DFT results

| formula | system | functional | remark | log10 of the reactive sticking coefficient at 300 °C, neglecting site blocking by the layer |
|---|---|---|---|---|
| step RuO4* → RuO3* + O* on Cl-precovered CsCl-type RuSi(110) (Ru/Si termination, 6.2 Cl nm⁻²) | 0.97 nm² of surface per periodic cell | harmonic transition-state theory on RPBE//rev-vdW-DF2 | the saddle has no imaginary mode on a rigid slab; the surface itself rearranges; the layer rearranges into a higher form than its reference, and a lower one may exist; the search may have missed a lower arrangement of the layer; may be too fast, as any rise to the separated fragments isn't counted | 0.0 |